compound & system & functional & remark & calculated mean energy of the minority-spin Ge p level in the gap above the valence band edge [eV] & calculated lower edge of the minority-spin Ge p in-gap level relative to the valence band maximum [eV] & calculated top of the minority-spin-channel Ge p defect band in the gap, referenced to the VBM [eV] & filling of the minority-spin Ge p level in the gap [%] & Ge-projected weight of the minority-spin Ge p level within the bandgap [%] \\
\hline
InAlP2 in space group P-4m2 doped to 3.4×10²⁰ cm⁻³ with Ge on the P sublattice (1.56% of sites) & chemically ordered alloy, periodic neutral impurities, r2SCAN lattice of the undoped host, spin-orbit coupling neglected & TASK on r²SCAN geometries & not checked against measurements & 0.51 & 0.43 & 0.66 & 0.0 & 28 \\